Simulation summary

Formula  Case  Functional  Remark  Result
oxygen vacancy (V_O) in amorphous indium gallium zinc oxide with In:Ga:Zn = 1:1:4  N = 156 atoms, sample 5, E_F − E_CBM = 0, with respect to ½O2  r²SCAN  a learned potential made the glass; not checked against measurements; corrected for the glass's own relaxation  formation energy of the most favorable site in the +2 charge state 2.07 eV
H_i defect in amorphous In-Ga-Zn oxide, cation ratio In:Ga:Zn = 4:1:1  N = 174 atoms, sample 6, E_F − E_CBM = 0, with respect to ½H2  DD-PBE0  a learned potential made the glass; not checked against measurements  formation energy of the most favorable site in the +1 charge state -1.53 eV; lowest formation energy over sites at charge -1, considering only hydride configurations at -1 0.49 eV
hydrogen interstitial defect in a-Ga-Zn-O, Ga/Zn = 2/1  N = 168 atoms, sample 5, E_F − E_CBM = 0, with respect to ½H2  DD-PBE0  a learned potential made the glass; not checked against measurements; includes a lasting rearrangement of the glass  formation energy at the energetically preferred site for a hydroxyl beside a pair of trapped electrons, net charge -1 -1.17 eV
H_i defect in amorphous In-Ga-Zn oxide, cation ratio In:Ga:Zn = 1:3:6  N = 154 atoms, sample 3, E_F − E_CBM = 0, with respect to ½H2  HSE06  a learned potential made the glass; not checked against measurements  formation energy of the most favorable site in the +1 charge state -0.70 eV; lowest formation energy over sites at charge -1, considering only hydride configurations at -1 0.41 eV; formation energy at the energetically preferred site for a hydroxyl beside a pair of trapped electrons, net charge -1 0.47 eV
H_i defect in amorphous In-Ga-Zn oxide, cation ratio In:Ga:Zn = 1:3:2  N = 168 atoms, sample 1, E_F − E_CBM = 0, with respect to ½H2  HSE06 (relaxed in HSE06)  a learned potential made the glass; not checked against measurements; includes a lasting rearrangement of the glass  formation energy at the energetically preferred site for a hydroxyl beside a pair of trapped electrons, net charge -1 -0.07 eV
oxygen vacancy (V_O) in amorphous indium gallium zinc oxide with In:Ga:Zn = 1:2:1  N = 171 atoms, sample 8, E_F − E_CBM = 0, with respect to ½O2  HISS  a learned potential made the glass; not checked against measurements  formation energy of the most favorable site in the 0 charge state 2.91 eV
hydrogen interstitial defect in a-In-Zn-O, In/Zn = 1/3  N = 153 atoms, sample 1, E_F − E_CBM = 0, with respect to ½H2  HSE06  a learned potential made the glass; not checked against measurements; the trap may ionise in a larger cell; includes a lasting rearrangement of the glass  formation energy at the energetically preferred site for a hydroxyl beside a pair of trapped electrons, net charge -1 -0.08 eV
interstitial H in amorphous Ga-Zn oxide (Ga:Zn = 1:2)  156-atom sample no. 2, Fermi level at the conduction band minimum, against ½H2  HSE06  a learned potential made the glass; not checked against measurements  formation energy of the most favorable site in the +1 charge state -1.06 eV; lowest formation energy over sites at charge -1, considering only hydride configurations at -1 0.52 eV
oxygen vacancy (V_O) in amorphous indium gallium zinc oxide with In:Ga:Zn = 5:1:3  N = 168 atoms, sample 2, E_F − E_CBM = 0, with respect to ½O2  HISS  a learned potential made the glass; not checked against measurements  formation energy of the most favorable site in the +2 charge state 2.77 eV; formation energy of the most favorable site in the 0 charge state 2.64 eV
an O vacancy in amorphous In-Ga-Zn oxide (In:Ga:Zn = 10:1:1)  mean over samples, Fermi level at the conduction band minimum, against ½O2  r²SCAN  a learned potential made the glass; not checked against measurements  formation energy of the most favorable site in the +2 charge state 1.07 eV; formation energy of the most favorable site in the 0 charge state 2.48 eV
oxygen vacancy (V_O) in amorphous indium gallium zinc oxide with In:Ga:Zn = 2:3:1  N = 174 atoms, sample 7, E_F − E_CBM = 0, with respect to ½O2  HISS  a learned potential made the glass; not checked against measurements  formation energy of the most favorable site in the +2 charge state 2.95 eV; formation energy of the most favorable site in the 0 charge state 2.97 eV
interstitial H in amorphous InGaZnO4 (cooled at 270 K/ps)  168-atom sample no. 4, Fermi level at the conduction band minimum, against ½H2  HSE06  a learned potential made the glass; not checked against measurements; includes a lasting rearrangement of the glass  formation energy at the energetically preferred site for a hydroxyl beside a pair of trapped electrons, net charge -1 -0.58 eV